Computed values

crystal & system & theory & result \\
\hline
gaseous Ru(OAc)⁻ & quintet, anion of: (acetato)ruthenium & ωB97X-D3(BJ) & center-to-ligand d$_{min}$(Ru–O) 2.444 Å; longest Ru–O distance from the central atom to a ligand 2.451 Å; angle between two Ru–O bonds 54 deg \\
gaseous Ru(mmp)2 & mmp: 1-methoxy-2-methyl-2-propoxo & PBE0-D3(BJ) & min. d(Ru-O) (central atom–ligand) 1.969 Å; max. Ru-O bond length (central atom to ligand) 2.081 Å; IAO atomic charge at the Ru centre 0.82 e; central-atom Ru charge from Bader charge analysis 1.12 e \\
gaseous RuO2H2⁺ & doublet, rearranged, cation of: dihydridodioxoruthenium & ωB97X-D3(BJ) & d$_{min}$(Ru–O) 1.625 Å; d$_{min}$(Ru–H) 1.820 Å \\
gaseous Ru(thd)2(CO)2 & thd: 2,2,6,6-tetramethyl-3,5-heptanedionato & PBE0-D3(BJ) & min. d(Ru-O) (central atom–ligand) 2.039 Å; max. Ru-O bond length (central atom to ligand) 2.049 Å; r(Ru-C) between the central atom and the ligand 1.862 Å; IAO atomic charge at the Ru centre 0.93 e; central-atom Ru charge from Bader charge analysis 1.41 e \\